With TASK, we obtain for a neutral H interstitial in Ba2SrAg in R3m, No. 160 (cell size N_atoms = 28) an electronic density of states near the Fermi level (within about 0.4 eV) of 0.896 states/eV per atom. With HSE06+D3(BJ), we obtain for a sheet of Mo2SeTe3 in Pm (2 layers) (remark: doubtful) a vacuum work function of 4.5 eV. Calculations on SrCoNiP2 in I-4m2, No. 119 with DFT (PBEsol) yield a ΔE_f of -0.9 eV per atom. Calculations on SrYO4 in C2/m with DFT (r2SCAN) yield a ΔE_f of -2.5 eV per atom. With PBE0, we obtain for In-site Cd in InGaZnO4 in R3m, No. 160 (1 out of 4) a calculated E_LUMO − E_HOMO of 0.000 eV, a net μ_spin per cell of 1 μB and a maximum site-projected spin moment of 0.181 μB. Calculations on the neutral Cu vacancy in Co2CuAl2 in R-3m, No. 166 (cell size N_atoms = 35) with DFT (PBEsol) yield an electronic density of states near the Fermi level (within about 0.4 eV) of 1.003 states/eV per atom, a spin polarisation of the electronic states near the Fermi level of -40.66 %, a net μ_spin per cell of 13.14 μB and a maximum site-projected spin moment of 1.099 μB. With r²SCAN+D3(BJ), we obtain for P substituting for S (next to 1 Zn) in Zn2In2S5 in R3m (1 in 20) (remark: doubtful: the moment doesn't fit the electron count, so bands are partly filled on this k-mesh) a net μ_spin per cell of 0.556 μB and a maximum site-projected spin moment of 0.150 μB. With DFT (r2SCAN), we obtain for Co substituting for Ir in Mg6IrBi2 in P31m (1 in 6) an electronic density of states near the Fermi level (within about 0.4 eV) of 0.323 states/eV per atom, a spin polarisation of the electronic states near the Fermi level of -2.80 % and a maximum site-projected spin moment of 1.291 μB. Calculations on Ge-site Zn (site 1 of 3) in La2Cu4Ge3As in P4mm, No. 99 (1 out of 9) with PET-MAD-S 1.6 (machine-learned potential) yield a substitution energy of 0.6 eV. With DFT (PBEsol), we obtain for Co2Ni5RuGe2Si6 in P1, No. 1 an average volume per atom of 12 Å³ per atom. Calculations on neutral antisite W on the In sublattice in WPt6In in P4/mmm, No. 123 (32-atom simulation cell, with respect to the elemental phases) with SevenNet-0 (machine-learned potential) yield a formation energy of 0.7 eV. With DFT (PBEsol), we obtain for CrPtNi3 in C2/m an electronic density of states near the Fermi level (within about 0.2 eV) of 1.495 states/eV per atom. With TPSS, we obtain for HfO2 in Pbcn a calculated E_gap of 4.9 eV. Experiment gives HfO2 (phase not stated) a band gap of 5.8 eV (approximate). Calculations on the (110) surface plane of CaYCu2Ga4 in Amm2, No. 38 (5.3 Å slab) with hybrid DFT (HSE06) yield a calculated E_gap of 0.0 eV. Calculations on the neutral I vacancy (site 2 of 2) in CuFeI4 in C2, No. 5 (cell size N_atoms = 36) with hybrid DFT (HSE06) yield a calculated E_LUMO − E_HOMO of 1.388 eV, a net μ_spin per cell of 1 μB and a maximum site-projected spin moment of 3.804 μB. Calculations on the neutral H vacancy in LiF2H in P6_3/mmc, No. 194 (cell size N_atoms = 32) with WC yield a net μ_spin per cell of 1 μB and a maximum site-projected spin moment of 0.368 μB. Calculations on the (11-20) surface plane of VW3CN3 in P3m1, No. 156 (7.1 Å slab) with hybrid DFT (HSE06) (remark: doubtful: it includes the strain energy of another functional's geometry) yield a surface energy γ of 2.7 J/m². With DFT (PBEsol), we obtain for the neutral Ag vacancy (site 3 of 3) in Ag5Zn2Ga4 in P-1, No. 2 (cell size N_atoms = 33) an electronic density of states near the Fermi level (within about 0.4 eV) of 0.275 states/eV per atom. With EV93, we obtain for Mn10FeCoNi8 in I4/m a net magnetic moment μ of 2.3 Bohr magnetons per atom. Calculations on Fe6Ni8AlGa in Cmmm, No. 65 with DFT (PBEsol) yield a density of 8.523 g/cm³, a mean NN distance of 2.468 angstrom, a unit-cell parameter a of 5.001 angstrom, a b lattice parameter of 14.04 angstrom, a lattice parameter c of 5.002 angstrom and an avg. distance from Ga to its 12 NNs of 2.503 angstrom. With WC, we obtain for the (010) surface plane of SnBiSe3 in P2_1/m, No. 11 (6.0 Å slab) a vacuum work function of 4.7 eV. With MS-PBEl, we obtain for a neutral H interstitial in Ge2OF4 in Cc (28-atom cell, from the pure elements) (remark: doubtful: it includes the strain energy of another functional's geometry) a formation energy of 0.9 eV. Calculations on ScZrTiAl in P4/nmm, No. 129 with MS1 yield an electronic density of states near the Fermi level (within about 0.2 eV) of 0.865 states/eV per atom. With PET-MAD-S 1.6 (machine-learned potential), we obtain for the (110) surface of MgY3Ir2 in P4/mmm (9.8 Å film) a surface energy γ of 1.2 J/m². Calculations on Y3Sc2InN6 in P-3m1 with DFT (PBEsol) yield a calculated largest spacing between adjacent energy levels near the Fermi level of 0.397 eV and a calculated E_LUMO − E_HOMO of 0.397 eV. With PET-OMat-S (machine-learned potential), we obtain for the (11-20) surface plane of Mg2NiSi in P6_3/mmc, No. 194 (6.1 Å slab) a surface energy γ of 1.1 J/m². Calculations on the (11-20) surface of SrBeSbH in P3m1 (16.8 Å film) with hybrid DFT (HSE06) yield a surface energy γ of 0.7 J/m². With r²SCAN+SOC, we obtain for Cu substituting for Zn in Ba2ZnSi3 in Fmmm (1 in 4) (remark: doubtful: it includes the strain energy of another functional's geometry) a substitution energy of -0.1 eV. With DFT (PBEsol), we obtain for LaCe3Ni4Bi4 in P-43m, No. 215 a ΔE_f of -0.6 eV per atom. With DFT-LDA, we obtain for the (110) surface plane of Zr2TaRh in P4/mmm, No. 123 (4.6 Å slab) an electronic density of states near the Fermi level (within about 0.2 eV) of 1.114 states/eV per atom. With TM, we obtain for Cs2CuMnI3Cl3 in Fmm2 (remark: doubtful: it includes the strain energy of another functional's geometry) a ΔE_f of -1.2 eV per atom. With DFT (r2SCAN), we obtain for SrRhIrGe2 in I-4m2, No. 119 an electronic density of states near the Fermi level (within about 0.4 eV) of 0.283 states/eV per atom.